We ran r2SCAN on ordered Ag<sub>2</sub>Te<sub>0.5</sub>SeS<sub>1.5</sub> (C2/m, monoclinic) (remark: doubtful: the cell and its end members may not have kept one structure) and found that its energy of mixing from Ag4TeSe5 and Ag4TeS5 in the I4/m structure is 6.483 meV/atom.
We ran PET-OMat-S (machine-learned potential) on ordered Ag<sub>2</sub>Te<sub>0.5</sub>Se<sub>0.5</sub>S<sub>2</sub> (Cm, monoclinic) (remark: doubtful: the cell and its end members may not have kept one structure) and found that its energy of mixing from Ag4TeSe5 and Ag4TeS5 in the I4/m structure is 1.957 meV/atom.